Simulation summary

Q: What does HSE06 on r2SCAN geometries give for an O atom (bonded to 2 In and 1 Ga; 3.17 Å from the defect) at interstitial H (charge -1; as a hydroxyl; nearest metals Ga at 2.5 Å, Ga at 2.5 Å, Zn at 2.6 Å, Zn at 3.0 Å and In at 3.3 Å) in amorphous form of InGaZnO4 (remark: such values missed their lab check; a learned potential made the glass; it may ionize in a larger cell; metals trap two of the electrons, and in HSE06 such forms are almost never as stable as charge +1; includes a lasting rearrangement of the glass)?
A: The ¹⁷O QCC (C_Q) is 5.90 MHz.